Computed values

When orthorhombic MgAl2Se4 (Cccm) is calculated with DFT (LDA) (remark: doubtful: it includes the strain energy of another functional's geometry), the formation energy is -0.85 eV per atom. When tetragonal LiAg2SO4F (P-42m) is calculated with MS-B86bl, the formation energy is -1.12 eV per atom. We ran PBEsol+D3(BJ) on rhombohedral MgAgCl3 (R-3) (remark: doubtful: it includes the strain energy of another functional's geometry) and found that its formation energy is -1.34 eV per atom. We ran r²SCAN+D3(BJ) on monoclinic Bi2Sb2SeSTe4 (P2/m) and found that its formation energy is -0.27 eV per atom. When cubic Cr2Pt (Fd-3m) is calculated with DFT (r2SCAN), the formation energy is 0.11 eV per atom. When tetragonal Ag2GeSn (P4/mmm) is calculated with DFT (r2SCAN), the formation energy is 0.23 eV per atom. We ran DFT-PBEsol on Ba2ScAsS3O3 (Fmm2) and found that its formation energy is -1.82 eV per atom. When tetragonal Ga2S2Te (I4_1md) is calculated with DFT (r2SCAN), the formation energy is -0.71 eV per atom. When monoclinic Ga2BiSbSe4Te2 (Cm) is calculated with r²SCAN-L (remark: doubtful: it includes the strain energy of another functional's geometry), the formation energy is -0.32 eV per atom. We ran AM05 on Ta3W5 (Pmm2) and found that its formation energy is 0.05 eV per atom. When Cd3SSeTe (Imm2) is calculated with rev-vdW-DF2, the formation energy is -0.52 eV per atom. When rhombohedral Cd4PbS3Te2 (R3m) is calculated with DFT (r2SCAN), the formation energy is -0.60 eV per atom. When tetragonal Ba2Ag2SeTeCl2 (P4mm) is calculated with DFT (LDA) (remark: doubtful: it includes the strain energy of another functional's geometry), the formation energy is -1.50 eV per atom. We ran hybrid DFT (HSE06) on Ca3MoO6 (R3) (remark: doubtful: it includes the strain energy of another functional's geometry) and found that its formation energy is -2.70 eV per atom. When rocksalt ZrC is calculated with DFT-PBEsol, the formation energy is -0.94 eV per atom. In the lab, it shows a formation enthalpy of -197 kJ/mol, or -1.02 eV/atom (fcc metal sublattice, 298 K). When LaCoSn5 (P4/mmm) is calculated with SCAN+rVV10, the formation energy is -0.33 eV per atom. When CaTiSiO5 (C2/c) is calculated with r²SCAN+D3(BJ)-ATM, the formation energy is -3.36 eV per atom. In experiments on CaTiSiO5 (sphene), the formation enthalpy is -2596.6 kJ/mol (298.15 K). When cubic Cs2CdZnF6 (Fm-3m) is calculated with DFT-PBEsol, the formation energy is -2.49 eV per atom. When tetragonal VPt4 (I4/m) is calculated with AM05 (remark: doubtful: it includes the strain energy of another functional's geometry), the formation energy is -0.37 eV per atom. We ran SOGGA11 on AgCuZnSiS4 (I-4) and found that its formation energy is -0.34 eV per atom. When hexagonal SrRhZn (P-6m2) is calculated with AM05, the formation energy is -0.20 eV per atom. We ran DFT-PBEsol on monoclinic Al8P3As4Sb (Pm) and found that its formation energy is -0.42 eV per atom. We ran SevenNet-0+D3(BJ) (machine-learned potential) on monoclinic Ag2In2SeS3 (C2) and found that its formation energy is -0.45 eV per atom. When monoclinic Mg2ZrO4 (C2/m) is calculated with DFT-PBEsol, the formation energy is -3.04 eV per atom. We ran PET-MAD-S 1.6 (machine-learned potential) on cubic YAlF6 (Fm-3m) and found that its formation energy is -4.14 eV per atom. When Ga6P2As3Sb (P3m1) is calculated with r²SCAN+D3(BJ) (remark: doubtful: it includes the strain energy of another functional's geometry), the formation energy is -0.38 eV per atom. We ran DFT (r2SCAN) on monoclinic YScIn2N4 (P2/m) and found that its formation energy is -1.01 eV per atom. When cubic CdHg3S4 (P-43m) is calculated with DFT (r2SCAN), the formation energy is -0.34 eV per atom. We ran mBEEF on rhombohedral Pb4SnSTe4 (R-3m) and found that its formation energy is -0.39 eV per atom. We ran DFT-PBEsol on rhombohedral TiV2MoO6 (R3) and found that its formation energy is -2.35 eV per atom. We ran r²SCAN+D3(BJ) on rhombohedral Rb4KH5 (R-3m) (remark: doubtful: it includes the strain energy of another functional's geometry) and found that its formation energy is -0.30 eV per atom. We ran r²SCAN+D3(BJ) on Zr4TeSe3 (I4mm) and found that its formation energy is -1.33 eV per atom.